Nb on the Si site in beta-silicon nitride (spin-polarized, total moment 1 μB at charge state -2 and 0 μB at charge state -3) was studied in DD-r2SCAN (remark: one charge is never the lowest (negative U)), where its (2-/3-) triple acceptor level above the valence band equals 6.48 eV and its (2-/3-) triple acceptor level below the conduction band equals 0.47 eV.